Bi2Sn2Se2S3 [P-3m1] was studied in G0W0 with the Wannier-Mott model (from r²SCAN), where its energy of the lowest direct exciton by G0W0 and the Bethe-Salpeter equation equals 0.62 eV.
Within G0W0 with the Bethe-Salpeter equation (from r²SCAN), lithium oxalate [C2/m] is found to have an energy of the lowest direct exciton by G0W0 and the Bethe-Salpeter equation of 4.00 eV and a calculated binding energy of the exciton that the optical gap counts of 2.99 eV.
Ba2CaB6O12 [R-3m] was studied in G0W0 with the Bethe-Salpeter equation (from r²SCAN), where its energy of the lowest direct exciton by G0W0 and the Bethe-Salpeter equation equals 7.21 eV and its calculated binding energy of the exciton that the optical gap counts equals 0.98 eV.
YInCl4 [P2/c] was studied in G0W0 with the Bethe-Salpeter equation (from r²SCAN), where its energy of the lowest direct exciton by G0W0 and the Bethe-Salpeter equation equals 5.05 eV and its calculated binding energy of the exciton that the optical gap counts equals 0.80 eV.
Within G0W0 with the Wannier-Mott model (from r²SCAN), potassium trichlorostannate [Pnma] is found to have an energy of the lowest direct exciton by G0W0 and the Bethe-Salpeter equation of 3.15 eV.
KLaTi2O6 [P4/mmm] was studied in G0W0 with the Bethe-Salpeter equation (from r²SCAN), where its energy of the lowest direct exciton by G0W0 and the Bethe-Salpeter equation equals 3.56 eV and its calculated binding energy of the exciton that the optical gap counts equals 0.22 eV.
Within G0W0 with the Bethe-Salpeter equation (from r²SCAN), jadeite-type NaAlGe2O6 [C2/c] is found to have an energy of the lowest direct exciton by G0W0 and the Bethe-Salpeter equation of 6.31 eV and a calculated binding energy of the exciton that the optical gap counts of 0.59 eV.
Within G0W0 with the Wannier-Mott model (from r²SCAN), NaAlTe2 [I4/mcm] is found to have an energy of the lowest direct exciton by G0W0 and the Bethe-Salpeter equation of 2.61 eV.
rock-salt calcium oxide was studied in G0W0 with the Bethe-Salpeter equation (from r²SCAN), where its energy of the lowest direct exciton by G0W0 and the Bethe-Salpeter equation equals 6.34 eV and its calculated binding energy of the exciton that the optical gap counts equals 0.56 eV.
Sr2BN2Cl [R-3m] was studied in G0W0 with the Bethe-Salpeter equation (from r²SCAN), where its energy of the lowest direct exciton by G0W0 and the Bethe-Salpeter equation equals 4.10 eV and its calculated binding energy of the exciton that the optical gap counts equals 0.82 eV.
Within G0W0 with the Bethe-Salpeter equation (from r²SCAN), NaBeN [Pnma] is found to have an energy of the lowest direct exciton by G0W0 and the Bethe-Salpeter equation of 3.38 eV and a calculated binding energy of the exciton that the optical gap counts of 0.40 eV.
Rb5NaSe3 [Amm2] was studied in G0W0 with the Wannier-Mott model (from r²SCAN), where its energy of the lowest direct exciton by G0W0 and the Bethe-Salpeter equation equals 3.37 eV.
lead carbonate [P2_13] was studied in G0W0 with the Bethe-Salpeter equation (from r²SCAN), where its energy of the lowest direct exciton by G0W0 and the Bethe-Salpeter equation equals 5.53 eV and its calculated binding energy of the exciton that the optical gap counts equals 1.30 eV.
AgScSeS [R3m] was studied in G0W0 with the Wannier-Mott model (from r²SCAN), where its energy of the lowest direct exciton by G0W0 and the Bethe-Salpeter equation equals 3.01 eV.
SrZn2P2 [P-3m1] was studied in G0W0 with the Wannier-Mott model (from r²SCAN), where its energy of the lowest direct exciton by G0W0 and the Bethe-Salpeter equation equals 1.85 eV.
Within G0W0 with the Bethe-Salpeter equation (from r²SCAN), NaH2BCO5 [P2_1] is found to have an energy of the lowest direct exciton by G0W0 and the Bethe-Salpeter equation of 6.50 eV and a calculated binding energy of the exciton that the optical gap counts of 3.58 eV.
Cs2S2 [Immm] was studied in G0W0 with the Bethe-Salpeter equation (from r²SCAN), where its energy of the lowest direct exciton by G0W0 and the Bethe-Salpeter equation equals 2.93 eV and its calculated binding energy of the exciton that the optical gap counts equals 1.20 eV.
cassiterite (tin dioxide) was studied in G0W0 with the Wannier-Mott model (from r²SCAN), where its energy of the lowest direct exciton by G0W0 and the Bethe-Salpeter equation equals 3.26 eV.
Within G0W0 with the Wannier-Mott model (from r²SCAN), LiZn2AlS4 [I-4] is found to have an energy of the lowest direct exciton by G0W0 and the Bethe-Salpeter equation of 4.60 eV.
Na4HgAs2 [R-3m] was studied in G0W0 with the Wannier-Mott model (from r²SCAN), where its energy of the lowest direct exciton by G0W0 and the Bethe-Salpeter equation equals 1.83 eV.
Within G0W0 with the Bethe-Salpeter equation (from r²SCAN), BeSiO3 [Ibam] is found to have an energy of the lowest direct exciton by G0W0 and the Bethe-Salpeter equation of 8.53 eV and a calculated binding energy of the exciton that the optical gap counts of 0.95 eV.
CdInCl3 [Pnma] was studied in G0W0 with the Bethe-Salpeter equation (from r²SCAN), where its energy of the lowest direct exciton by G0W0 and the Bethe-Salpeter equation equals 3.84 eV and its calculated binding energy of the exciton that the optical gap counts equals 0.36 eV.
Within G0W0 with the Bethe-Salpeter equation (from r²SCAN), titanium dioxide-II is found to have an energy of the lowest direct exciton by G0W0 and the Bethe-Salpeter equation of 3.85 eV and a calculated binding energy of the exciton that the optical gap counts of 0.45 eV.
potassium hydrogen selenite [P-1] was studied in G0W0 with the Bethe-Salpeter equation (from r²SCAN), where its energy of the lowest direct exciton by G0W0 and the Bethe-Salpeter equation equals 5.61 eV and its calculated binding energy of the exciton that the optical gap counts equals 1.94 eV.
Ba(N3)Cl [P2_1/m] was studied in G0W0 with the Bethe-Salpeter equation (from r²SCAN), where its energy of the lowest direct exciton by G0W0 and the Bethe-Salpeter equation equals 4.72 eV and its calculated binding energy of the exciton that the optical gap counts equals 2.46 eV.
CsPH2 [Cmcm] was studied in G0W0 with the Bethe-Salpeter equation (from r²SCAN), where its energy of the lowest direct exciton by G0W0 and the Bethe-Salpeter equation equals 3.48 eV and its calculated binding energy of the exciton that the optical gap counts equals 0.64 eV.
lithium metaborate [P4_12_12] was studied in G0W0 with the Bethe-Salpeter equation (from r²SCAN), where its energy of the lowest direct exciton by G0W0 and the Bethe-Salpeter equation equals 10.39 eV and its calculated binding energy of the exciton that the optical gap counts equals 1.28 eV.
Within G0W0 with the Wannier-Mott model (from r²SCAN), silver tetraiodomercurate [I-4] is found to have an energy of the lowest direct exciton by G0W0 and the Bethe-Salpeter equation of 2.49 eV.
Within G0W0 with the Bethe-Salpeter equation (from r²SCAN), YScH2Br4 [Pm] is found to have an energy of the lowest direct exciton by G0W0 and the Bethe-Salpeter equation of 4.25 eV and a calculated binding energy of the exciton that the optical gap counts of 0.61 eV.
Within G0W0 with the Bethe-Salpeter equation (from r²SCAN), calcium metaborate(I) is found to have an energy of the lowest direct exciton by G0W0 and the Bethe-Salpeter equation of 7.64 eV and a calculated binding energy of the exciton that the optical gap counts of 1.00 eV.
Within G0W0 with the Bethe-Salpeter equation (from r²SCAN), LiCuO [I4/mmm] is found to have an energy of the lowest direct exciton by G0W0 and the Bethe-Salpeter equation of 2.06 eV and a calculated binding energy of the exciton that the optical gap counts of 0.54 eV.
BaCaAsH [P-6m2] was studied in G0W0 with the Wannier-Mott model (from r²SCAN), where its energy of the lowest direct exciton by G0W0 and the Bethe-Salpeter equation equals 2.25 eV.